{"compound": "an adlayer of Cp on Mo(111)", "system": "1.55 nm² cell", "method": "optB88-vdW//rev-vdW-DF2", "remark": "not checked against measurements; lies above a mixture of thinner and denser layers in rev-vdW-DF2", "average formation energy per adsorbate with respect to CH4 and H2 gases, 3.2 adsorbates/nm² [eV]": 4.34}
{"compound": "an adlayer of CH3O on Si-terminated C54-TiSi2(111)", "system": "1.36 nm² cell", "method": "optB88-vdW//rev-vdW-DF2", "remark": "not checked against measurements; the surface itself rearranges; may be far too high, as forms that rebuild the surface were set aside", "average formation energy ΔE_form per adsorbed species at 11.7 adsorbates/nm², with gaseous CH4, H2O and H2 as references [eV]": 0.23}
{"compound": "H(ads) layer on Ni/Si-terminated NiSi(010) (unit cell with b < a < c)", "system": "surface cell area 1.16 nm²", "method": "rev-vdW-DF2", "remark": "not checked against measurements; the surface itself rearranges; at best metastable in rev-vdW-DF2; may be far too high, as forms that rebuild the surface were set aside", "ΔEf per adsorbate at 20.8 nm^-2 vs. H2(g), mean [eV]": -0.06}
{"compound": "adsorbed layer of O atoms on Ru(10-15)", "system": "surface cell area 1.35 nm²", "method": "RPBE//rev-vdW-DF2", "ΔEf per adsorbate at 0.7 nm^-2 vs. O2(g), mean [eV]": -2.82, "ΔEf per adsorbate at 3.0 nm^-2 vs. O2(g), mean [eV]": -2.69, "ΔEf per adsorbate at 5.9 nm^-2 vs. O2(g), mean [eV]": -2.32, "ΔEf per adsorbate at 8.9 nm^-2 vs. O2(g), mean [eV]": -2.11, "ΔEf per adsorbate at 11.8 nm^-2 vs. O2(g), mean [eV]": -1.92, "ΔEf per adsorbate at 13.3 nm^-2 vs. O2(g), mean [eV]": -1.82}
{"compound": "Rh(111) with an adsorbed Me-amd layer", "system": "1.01 nm² cell, Me-amd: N,N'-dimethylacetamidinate", "method": "optB88-vdW//rev-vdW-DF2", "remark": "not checked against measurements", "average formation energy ΔE_form per adsorbed species at 1.0 adsorbates/nm², with gaseous CH4, NH3 and H2 as references [eV]": 2.84, "average formation energy ΔE_form per adsorbed species at 2.0 adsorbates/nm², with gaseous CH4, NH3 and H2 as references [eV]": 2.89, "average formation energy ΔE_form per adsorbed species at 3.0 adsorbates/nm², with gaseous CH4, NH3 and H2 as references [eV]": 3.01, "average formation energy ΔE_form per adsorbed species at 4.0 adsorbates/nm², with gaseous CH4, NH3 and H2 as references [eV]": 3.41}